With r2SCAN meta-GGA, we obtain for SnGeO4 in Cmmm a density of 6.62 g/cm³, an energy above competing phases of 51 meV/atom and a cohesive energy of 4.88 eV/atom.

With r2SCAN+U, we obtain for perovskite HoVO3 a density of 7.91 g/cm³.

With r2SCAN meta-GGA, we obtain for CdInSbTe in Pmn21, No. 31 a density of 5.61 g/cm³, an energy above competing phases of 16 meV/atom and a cohesive energy of 2.46 eV/atom.

Calculations on Sr6YGa(BO3)6 in R-3, No. 148 with r2SCAN meta-GGA yield a density of 4.40 g/cm³, an energy above competing phases of -16 meV/atom and a cohesive energy of 6.36 eV/atom.